Simulation summary

ordered AgIn0.5Ga0.5O2 in P-3m1 / HSE06 hybrid DFT / computed band gap: 1.77 eV
Rh7As in Fm-3m / r2SCAN meta-GGA / computed band gap: 0.00 eV
CdInAsS in R3m / DD-r²SCANH with spin-orbit coupling / computed band gap: 0.98 eV
WNi6Zn in P4/mmm / r2SCAN meta-GGA / computed band gap: 0.00 eV
Ag4HgSi2S7 in Cc / DD-RSH-CAM with spin-orbit coupling / computed band gap: 2.49 eV
LiPuBi in P63/mmc / r2SCAN meta-GGA / computed band gap: 0.00 eV
Sr3Te2O9 in P63/mmc / HSE06 hybrid DFT / computed band gap: 4.34 eV
Ca4Zr3NbV8O32 in I-42m / HSE06 hybrid DFT / computed band gap: 1.28 eV
ZnIn2SnN4 in I-42m / HSE06 hybrid DFT / computed band gap: 0.80 eV
Y3Ga5O12 in Ia-3d / HSE06 hybrid DFT / computed band gap: 5.36 eV; vs experiment: band gap 6.6 eV (garnet, 298 K)
Cu3SnS4 in I-42m / HSE06 hybrid DFT / computed band gap: 0.00 eV; vs experiment: Cu3SnS4 (tetragonal, I-42m): optical gap 1.35 eV (spray pyrolysis film, optical absorption)
Lu6WO12 in R-3 / HSE06 hybrid DFT / computed band gap: 4.34 eV